cubic zinc-blende GaN with 8.33% of the cations substituted by La, 0 GPa, Ga<sub>44</sub>La<sub>4</sub>N<sub>48</sub> quasirandom supercell, single configuration / r2SCAN+rVV10 (remark: not checked against measurements; sensitive to the k-mesh or electronic state) / energy above the wurtzite phase 17.3 meV per formula unit
the second transition state in the aqueous cleavage of the Si-O bond of Si(OSiH3)(OH)2-OSiH3 (a cluster model of SiO2) by water (helped by ethylenediamine), 3 further explicit waters, etchant at 1 mol/L, associative path; at this point: Si-O breaks / B3LYP-D4/C-PCM / Si–O(leaving group) distance 2.310 Å / unsigned wavenumber of the imaginary mode 187 cm^-1